Computed values

* substitutional Cl on the O site in amorphous Ga-Zn-O (Ga:Zn = 5:1), charge -1, as a chloride ion, with two electrons trapped near it, with Cl bonded to Ga at 2.38 Å, Ga at 2.62 Å, Ga at 2.68 Å: r2SCAN (remark: a learned potential made the glass; the ion has left its site, so it's more like an interstitial near a neutral vacancy) highest local vibrational mode frequency of the defect (harmonic, frozen host) 289 1/cm, Bader partial charge on that chlorine -0.70 e